Simulation summary

RhFeLa2Si2 [No. 115] by r²SCAN => log-log slope of magnetic moment versus volume 0.69, bulk modulus −V(∂P/∂V) 64.3 GPa
NiZr3Y3Te2 [No. 189] by r²SCAN => elastic stiffness C11 140 GPa, elastic stiffness C12 52.6 GPa, elastic stiffness C13 49.5 GPa, elastic stiffness C33 139 GPa, elastic stiffness C44 65.1 GPa
Fe2(HPO3)F2 [Pnma] by HSE06 => maximum absolute site-projected moment within Fe spheres 3.48 μB
CuAg6Zn5 [Immm] by r²SCAN => NN Ag–Zn separation 2.70 Å, NN Cu–Ag separation 2.73 Å
Ta2K4S11 [No. 2] by r²SCAN+rVV10 => incompressibility 16 GPa
Sc4Cu2In5 [P2/m] by r²SCAN => ε2 at 3 eV excluding the intraband (Drude) term 14, ε2 at 5 eV excluding the intraband (Drude) term 7.9
Ga3Au9La [No. 12] by r²SCAN => average atomic basin volume of lanthanum from Bader analysis 20.7 Å^3, average atomic basin volume of gold from Bader analysis 20.2 Å^3, average atomic basin volume of gallium from Bader analysis 12.6 Å^3
Rh6Ca3Ge5 [No. 59] by r²SCAN => Ca-3d N(EF) per eV per Ca atom 0.23, Rh-4d N(EF) per eV per Rh atom 0.32, Ge-4s N(EF) per eV per Ge atom 0.028, Ge-4p N(EF) per eV per Ge atom 0.32
Nb2Ga10Ca9Si6O42 [No. 1] by r²SCAN => VB1–VB2 splitting in the spin channel of the VBM 0.01 eV, energy separation between the spin-up and spin-down valence-band maxima 0.01 eV
SrRaPo2 [No. 166] by r²SCAN+rVV10 => calculated minimum direct band gap with spin-orbit coupling 1.41 eV
Ca2RuZnN [P4/mmm], 99Ru Mössbauer spectrum by r²SCAN => Ru isomer shift δ (vs. Ru metal) -0.03 mm/s, Ru quadrupole coupling constant -1.54 mm/s, electric field gradient (EFG) Vzz at ruthenium nuclei -19.9 ×10²¹ V/m², Ru-site field-gradient asymmetry parameter 0.00
Ir2Mg2Si [No. 127] by r²SCAN => worst-axis ρ0λ 26.8 ×10⁻¹⁶ Ω m²
CuPdLaCa [No. 38] by r²SCAN => cell volume per atom 24.5 Å3/atom
WVMg2O6 [No. 1] by r²SCAN+U => mean V spin moment together with the spin it induces in its surroundings 2 μB, mean W spin moment together with the spin it induces in its surroundings 1 μB
EuCdO2H2Cl2 [No. 156] by r²SCAN => spectral width of the hyperbolic regime 0.00 eV, mean imaginary part of the interband dielectric function from 800 to 2500 nm 1.2
MnPbNaCl6 [No. 5] by r²SCAN+U+rVV10 => absolute difference between majority- and minority-spin VBM energies 0.18 eV, absolute difference between majority- and minority-spin CBM energies 2.67 eV